Simulation summary

Within harmonic transition-state theory on r2SCAN+rVV10//rev-vdW-DF2, the reaction AlH2(Me-amd)* → AlH(Me-amd)* + H* on Al/Ru-terminated RuAl(110) (Me-amd: N,N'-dimethylacetamidinate) (remark: the same calculation in rev-vdW-DF2 missed its lab check on barriers; the slab's lower magnetic state isn't used) is found to have a 200 °C forward rate constant, log10(k/s⁻¹) of 12.5, a 300 °C forward rate constant, log10(k/s⁻¹) of 12.6, a 400 °C forward rate constant, log10(k/s⁻¹) of 12.7 and a log10 of the reactive sticking probability at 300 °C of 0.0. Within PBE0-D3(BJ)/SMD//B3LYP-D4, Si-O bond breaking by HF(aq) in SiO2 modeled as a Si(OH)2F-OSiH3 cluster (4 additional explicit H₂O, etchant at 1 mol L⁻¹, associative reaction path) (remark: this method missed its lab check) is found to have a ΔG‡ at 25 °C (maximum rise in G from the reactants or any prior minimum) of 41.3 kJ mol⁻¹ and a log10(k_Eyring/s⁻¹) per bond at 25 °C with 1 mol/L etchant of 5.6. the reaction TiCpCl3* + SiI3* → TiCpCl2* + SiClI3* on Si/Ti-terminated Ti5Si3(0001) was studied in RPBE//rev-vdW-DF2 (remark: the program warned about an electronic state; the path may rise further; a much lower path may exist; only an estimate, as no saddle converged; further bonds break past the saddle), where its energy barrier measured from the isolated adsorbed reactants equals 1.90 eV. the fluorine-on-oxygen substitutional defect in amorphous indium-gallium-zinc oxide (In:Ga:Zn molar ratio of 3:1:2) (at an O site with original In–O bond lengths of 2.03, 2.05 and 2.08 Å) was studied in DD-PBE0 (remark: a learned potential made the glass; not checked against measurements; one site in one model), where its Fermi level, counted upwards from the conduction band minimum, at which the ion takes two electrons and parts into a neutral O vacancy and a distant ion (charge +1) equals -0.05 eV. Within ωB97M-V/C-PCM//B3LYP-D4, the reaction in which H2O2 oxidizes the Si-Si bond of the silicon model cluster SiF3-SiH2OH in water (3 extra explicit H2O, [etchant] = 1 M, multistep oxidation pathway) (remark: this method missed its lab check; in ωB97M-V/SMD it lies below a neighboring minimum, so is no barrier from that side) is found to have a Gibbs energy ΔG of transition state 2 (transfer of hydrogen) relative to the infinitely separated reactants at 25 °C of 23.7 kJ mol⁻¹. An O atom (bonded to 1 In and 3 Zn; 2.95 Å from the defect) at an O vacancy holding two H (charge 0; as two H on metals; the missing O was bonded to 2 In and 1 Zn; nearest metals Zn at 1.8 Å, In at 1.9 Å, In at 2.4 Å, In at 3.1 Å and Zn at 3.6 Å) in a-InZnO (In:Zn = 1:2) was studied in r²SCAN (remark: not checked against measurements; a learned potential made the glass; with the core hole its sign may differ), where its initial-state O 1s core-level shift (CLS) from the mean O binding energy in the defect-free film equals 0.01 eV and its O 1s BE shift (initial state only, same atom, defective minus pristine) equals 0.14 eV. Within transition-state theory on rev-vdW-DF2//r2SCAN+rVV10, the reaction SiH3Cl(g) → SiH3* + Cl* (dissociative adsorption; SiH3 goes to the Ge atom and Cl to the Sn atom) at neighbouring atoms of two dimers in one row (bare Ge and bare Sn) on 2×1-reconstructed Ge(001), otherwise H-terminated (in-plane supercell area 2.56 nm²) (remark: r2SCAN+rVV10 missed its lab check on barriers) is found to have a log rate (base 10, s⁻¹ per free site) with the gas at 1 Torr as the initial state, at 300 °C of -0.4, a log rate (base 10, s⁻¹ per free site) with the gas at 1 Torr as the initial state, at 400 °C of -0.1, a log rate (base 10, s⁻¹ per free site) with the gas at 1 Torr as the initial state, at 500 °C of 0.2, a base-10 logarithm of the rate constant (s⁻¹) at 300 °C, with the adsorbed state as the initial state of 6.9, a base-10 logarithm of the rate constant (s⁻¹) at 400 °C, with the adsorbed state as the initial state of 7.6 and a base-10 logarithm of the rate constant (s⁻¹) at 500 °C, with the adsorbed state as the initial state of 8.2. The etch step (*N)2(*NH)Si(CH3) + H2O(g) → (*N)2(*NH)Si(OH) + CH4(g) (H2O replacing CH3) on β-Si3N4(0001) with 6.0 NH2 and 6.0 NH per nm² (1.50 nm² cell) was studied in RPBE//r2SCAN+rVV10 (remark: r2SCAN+rVV10 missed its lab check on barriers; a lower path may exist; the saddle may be that of another motion), where its ΔE‡ relative to the adsorbed reactants equals 2.51 eV, its transition-state energy relative to the separated reactants equals 2.44 eV and its E(TS) − E(adsorbed products) equals 3.90 eV. Within LAK with a full core hole on r2SCAN geometries, an O atom (neighbours Ga at 1.84 Å (which has 4 O), Zn at 1.91 Å (4 O), In at 2.00 Å (5 O)) in low-density non-crystalline InGaZnO4 (mass density 4.75 g/cm³) (defect-free, melt-quenched sample 7, broadened by 1 eV, energy scale aligned to the experimental peak of ZnO) (remark: not checked against measurements; a learned potential made the glass) is found to have an absolute height of the 1st of 3 peaks in the oxygen K-edge absorption spectrum of 0.82 Mb, an O K-edge XAS peak cross-section (peak 2 of 3) of 0.82 Mb and an oxygen K-edge X-ray absorption cross section at peak 3 of 3 of 0.77 Mb. Within r²SCAN, a pair made of B incorporated on the Be sublattice and F incorporated on the O sublattice in wurtzite BeO (P6_3mc, No. 186) (defect charge of -2) (remark: such values missed their lab check) is found to have an initial-state O 1s core-level shift ΔE_B with respect to the perfect crystal for the atom at 4.7 Å from the defect centre of -2.36 eV. Dissolved Na in PtAl2 (Fm-3m) (rich limits set by the pure elements or spontaneous vacancies, ignoring other compounds) was studied in RPBE on r2SCAN geometries (remark: the same calculation in r2SCAN missed its lab check), where its equilibrium activation energy for diffusion by the Al vacancy mechanism, relative to its most stable site (Pt-rich limit) equals 1.33 eV and its equilibrium activation energy for diffusion by the Al vacancy mechanism, relative to its most stable site (Al-rich limit) equals 2.70 eV. Within DD-PBE0 on r2SCAN geometries, an extra Au atom in organosilicate glass (SiCOH) with CH2 as a quarter of its bridges (charge +3, Fermi level at mid-gap, mean over cells' lowest sites) (remark: not checked against measurements; the glass is a bond-switching model) is found to have a dissolution energy with respect to a free Au atom of 5.98 eV. The reaction Sn-O-H* + ZrCl4 → Sn-O-ZrCl3* + HCl (next cycle's ligand exchange; following O-H* + SnCl4 → O-SnCl3* + HCl and then O-SnCl3* + H2O → O-SnCl2(OH)* + HCl and then O-SnCl2(OH)* + H2O → O-SnCl(OH)2* + HCl and then O-SnCl(OH)2* + H2O → O-Sn(OH)3* + HCl; the grafted Sn is bonded to one O and one OH of the surface) on (101) surface of α-cristobalite SiO2 with 4.9 Q³ silanols per nm² (A_cell = 1.63 nm²) was studied in transition-state theory on HSE06-D3(BJ)//r2SCAN+rVV10 (remark: r2SCAN+rVV10 missed its lab check on barriers; a lower path may exist; the products lie above the transition state; the starting surface has a lower form), where its log_10 k(100 °C) for barrier crossing by the adsorbed reactant (k in s⁻¹) equals 0.3, its log_10 k(200 °C) for barrier crossing by the adsorbed reactant (k in s⁻¹) equals 3.0, its log_10 k(300 °C) for barrier crossing by the adsorbed reactant (k in s⁻¹) equals 4.9 and its log_10 k(400 °C) for barrier crossing by the adsorbed reactant (k in s⁻¹) equals 6.2. HfO2 + 3.12 at.% Ba + 3.12 at.% Mo (cation basis), orthorhombic Pbca, antipolar (no applied stress, one SQS realization with cell contents Hf30BaMoO64) was studied in PBEsol (remark: not checked against measurements), where its calculated bandgap (counting any defect levels) equals 1.41 eV. An O atom (bonded to 2 Hf at 1.91 to 1.97 Å with an angle of 122°; 2.3 Å from the defect's centre; 1.2 Å into the amorphous HfO2 from the interface) at an O vacancy (charge +2; 3.2 Å into the amorphous HfO2 from the interface) in a stack of amorphous HfO2 on single-layer WS2 was studied in r2SCAN ΔSCF on HSE06+D3(BJ) geometries (remark: atoms' shifts narrowly missed their lab check; one small model of the interface), where its O 1s core-level shift relative to the same atom in the defect-free structure equals 0.98 eV. nitrogen ingress at the Al/Ni-terminated (110) face of NiAl (7 N adatoms per cell (10.0 per nm²), the least tightly bound one going from its lowest-energy absorbed state up to 2.15 Å deep to the lowest-energy one 2.15–4.3 Å deep, the rest staying on the surface) was studied in BEEF-vdW + harmonic transition-state theory on rescaled rev-vdW-DF2 geometries and vibrations (remark: not checked against measurements; the layer reconstructs the surface, and other reconstructions may be lower), where its log10 of the rate coefficient in 1/s at 200 °C equals 9.2, its log10 of the rate coefficient in 1/s at 300 °C equals 9.9 and its log10 of the rate coefficient in 1/s at 400 °C equals 10.4. an interstitial Mo in organosilicate glass (SiCOH) with CH2 making up a quarter of the inter-silicon bridges (net charge 0, mean of per-cell minimum-energy sites) was studied in r²SCAN (remark: the glass is a bond-switching model), where its electrons lost by Mo according to Bader charge analysis equals 1.21 e. As(C2H3O2)(OH)2 + C2H4O2 = As(C2H3O2)2(OH)(H2O) (aqueous) (ligand, in any protonation state: acetate) was studied in PBE0-D3(BJ)/SMD//B3LYP-D4 with 12 explicit outer waters (remark: not checked against measurements, and ωB97M-V/SMD's mean absolute error on binding constants is 2.5 log units), where its common logarithm of the reaction equilibrium constant at 25 °C equals -6.0. Within r²SCAN, ZrN (Fm-3m, No. 225) (under equibiaxial tensile strain in the (100) plane, relaxed along the normal) is found to have a volumetric strain under a biaxial strain of 0.8% of 1.2 %, a volumetric strain under a biaxial strain of 2% of 3.1 %, a volumetric strain under a biaxial strain of 4% of 6.4 %, a volumetric strain under a biaxial strain of 6% of 9.8 % and a volumetric strain under a biaxial strain of 8% of 13.2 %. Within rev-vdW-DF2//r2SCAN+rVV10, initially bare monoclinic WO3(001), after adsorbing 5.5 HBr per nm² (1.08 nm² cell) is found to have a shift of the vacuum level from the unmodified surface, relative to the potential deep in the slab of -0.31 eV. a normal near-interfacial Si-Si bond in a nitrided-SiO2-on-Si structure ((001) orientation) (1.1 Å into the Si from interface 2, at a site bonded to 1 O + 3 Si) was studied in HSE06 (remark: one site in one model), where its shortest distance across the site, Si-Si (charge state 0) equals 2.34 Å. Within PBEsol, the P21/c monoclinic phase of HfO2 with Ho dopants at 6.25% of cation sites and charge-neutralizing O vacancies at 1.56% of sites (no applied stress, one SQS realization with cell contents Hf30Ho2O63) (remark: not checked against measurements) is found to have a shortest lattice parameter of the pseudocubic cell of 5.131 Å, a middle pseudocubic lattice parameter of 5.184 Å and a longest pseudocubic lattice constant of 5.296 Å. Within PBEsol on HSE06 geometries, a pair made of Ag incorporated on the Zn sublattice and Sn incorporated on the Zn sublattice in ZnO (charge +2, spin 1/2, about C1 symmetry, nucleus: Zn with 4 O at 1.96 to 1.98 Å, 3.47 Å from the atom with the most spin) is found to have an atomic spin population (Voronoi partitioning) of 0.010 electrons. Within r²SCAN, an O atom (bonded to 4 In; 3.29 Å from the defect) at an O vacancy holding one H (charge +1; as H on metal; the missing O was bonded to 4 In; nearest metals In at 2.2 Å, In at 2.3 Å, In at 2.3 Å, In at 2.6 Å and In at 3.9 Å) in In2O3 in the amorphous state (remark: not checked against measurements; a learned potential made the glass; without the cell's charged background, about 0.2 eV higher per unit of positive charge; with the core hole its sign may differ) is found to have an initial-state O 1s core-level shift (CLS) from the mean O binding energy in the defect-free film of 0.09 eV and an O 1s BE shift (initial state only, same atom, defective minus pristine) of 0.02 eV. Within LAK on r2SCAN geometries, a Ga atom (bonded to 5 O; 4.00 Å from the defect) at an O vacancy (charge 0; the missing O was bonded to 3 Ga; nearest metals Ga at 1.5 Å, Ga at 1.6 Å, Ga at 2.1 Å, Ga at 3.6 Å and Ga at 3.7 Å) in a-GaZnO (Ga:Zn = 5:1) (remark: such values missed their lab check; a learned potential made the glass) is found to have a ⁷¹Ga quadrupole coupling constant (C_Q) of 12.7 MHz. A pair made of Ga on a lattice site and Si on a lattice site in Ge (at the measured lattice, charge -1, atom: Si with 1 Ga at 2.38 Å and 3 Ge at 2.40 Å, part of the defect) was studied in HSE06 ΔSCF on r2SCAN geometries (remark: such values missed their lab check; one k-point can split like atoms by about 0.3 eV; the frozen core may make Si's shifts 10 to 20% too large), where its Si 2p binding energy minus that of silicon substituting for germanium in charge state 0 equals -0.59 eV. Within optB88-vdW on rev-vdW-DF2 geometries, an ordered monolayer of the carboxylic acid C5H10O2 (R-COOH → RCOO* + H*, R = butyl, H* on a surface anion) on rutile GeO2, clean (110) surface (coverage 4.2 molecules nm⁻², 3 per surface cell) (remark: not checked against measurements; sensitive to the slab's thickness; protons moved, so the layer isn't quite the equation's product) is found to have a per-molecule reaction energy ΔE_r (from the uncoated surface and gaseous reactant, ΔE_r < 0 favorable) of -2.25 eV. Within r²SCAN, a pair made of N incorporated on the O sublattice and the O vacancy in beta-Ga2O3 (C2/m, No. 12) (at O sites with 4 Ga neighbors (average 2.01 Å) and 4 Ga neighbors (average 2.01 Å), spin moment 1 μB in the +2 charge state and 0 μB in the +1 charge state, with the +2 charge state in a metastable structure) (remark: the host also self-traps holes; from an extrapolated curve; such barriers missed their lab check, and real ones can be far lower) is found to have a nonradiative hole capture barrier in the Marcus approximation, charge state +1 before capture of 0.19 eV. Within HSE06, a pair made of Sc incorporated on the Hf sublattice and interstitial Cu in monoclinic HfO2 (charge +1, spin 1/2, about C1 symmetry, nucleus: O with 1 Cu at 1.90 Å, 2 Hf at 2.10 to 2.17 Å and 1 Sc at 2.22 Å, 1.9 Å from the atom with the most spin) is found to have an oxygen-17 hyperfine interaction tensor eigenvalue closest to zero of -17.0 MHz, an oxygen-17 hyperfine interaction tensor eigenvalue with the middle absolute value of -17.1 MHz, a largest-magnitude principal value of the ¹⁷O hyperfine tensor of -66.4 MHz and a core-polarisation term of the isotropic ¹⁷O HFCC of 13.1 MHz. Within r2SCAN+rVV10, the band of the skeletal bend at Mo bonded to five F and three Rh (mixed with the Mo-F stretch of F bonded to Mo and Rh; the higher in wavenumber of 2 such; one mode per cell) at the reacting site after the step MoF6 → MoF5* + F* on clean Rh(111) surface (1.0 nm² per periodic cell) (remark: such values missed their lab check in r2SCAN+rVV10; the product may have lower forms) is found to have a harmonic wavenumber of 356 cm^-1. Within r²SCAN, Os interstitial migration in Ti2CN (I4_1/amd, No. 141) (alloy with ordered site occupancies) (remark: not checked against measurements) is found to have a migration barrier E_m (∥ [100]) of 0.96 eV, an E_m (3D) of 1.32 eV and a highest saddle-point energy along the Os diffusion path relative to bulk Os of 11.04 eV. Within harmonic transition-state theory on RPBE//rev-vdW-DF2, the conversion of adsorbed HfNI3 and adsorbed hydrogen into adsorbed HfNI2 and adsorbed HI on Hf/N-terminated HfN(100) (remark: freeing the products takes more than this barrier; a much lower path may exist; the path's real top is probably higher; only an estimate, as no saddle converged; a reactant or product has no intact minimum) is found to have a log10(k_f/s⁻¹) at 200 °C, per site at unit coverages of -14.8, a log10(k_f/s⁻¹) at 300 °C, per site at unit coverages of -10.0 and a log10(k_f/s⁻¹) at 400 °C, per site at unit coverages of -6.6.